Simulation summary

formula, space group, system, method, density of states within about 0.2 eV of the Fermi level [states/eV per atom]
Mg₅La₂Y intermetallic, "I4/mmm, #139", "(110) slab, slab thickness = 12.9 Å", r²SCAN, 0.946
Pt₃Se₄Te₂, "Cm, #8", -, r2SCAN+D3(BJ)-ATM, 0.268